First-principles data

Zr3N (space group P6322), (11-20) surface; r²SCAN; work function φ: 3.34 eV
ZrSb (space group Cmcm), (010) face; r2SCAN+rVV10; work function φ: 4.58 eV
Ti4GaC2 (space group P63/mmc), (0001) surface; r2SCAN+rVV10; work function φ: 4.82 eV
Ta8Ir (space group I4/mmm), (411) face; r2SCAN+rVV10; work function φ: 4.43 eV